Simulation summary

compound	symmetry	system	method	remark	result
MgSc6Ir5	Immm, No. 71	-	SevenNet-0 (machine-learned potential)	without LO-TO splitting	ω_max(Γ) 262 cm⁻¹
Ga5Al3As8	P1	neutral Li interstitial, 32-atom cell	PBEsol	-	calculated width of the largest electronic gap close to E_F 0.781 eV; calculated E_gap (HOMO-LUMO) 0.000 eV
Sr2FeNbO6	P21/c, No. 14	(010) face, 8.3 Å film	r2SCAN	not the ground state	ionization potential 5.24 eV
NbV4Pt5	P4/mmm	(110) surface, 7.6 Å film	PBEsol	-	calculated bandgap 0.00 eV